DFT results

Q: What does RPBE give for an ordered alloy with titanium at a site fraction x = 1/16 on the copper sublattice of copper [Fm-3m, cubic] (neutral Cu15Ti cell of space group Im-3m, uniaxial tension along [110], other stress components relaxed) (remark: not checked against measurements; earlier instabilities weren't tested)?
A: The ideal tensile strength (first maximum of the true stress) is 3.83 GPa, the engineering tensile strain at peak stress is 6.9 % and the ideal tensile strength change (σ_alloy − σ_host)/σ_host is -13.6 %.